Computed values

Within DD-PBE0 on HSE06 geometries, the (F_O–Va_Sn) defect complex in rutile stannic oxide (charge -2, spin 1/2, about C1 symmetry, nucleus: Sn with 6 O at 2.03 to 2.07 Å, 3.95 Å from the atom with the most spin) (remark: the isotropic part lacks core polarization) is found to have an isotropic ¹¹⁹Sn hyperfine coupling a of 21.2 MHz and an axial ¹¹⁹Sn hyperfine coupling b (A∥ = a + 2b) of -0.30 MHz.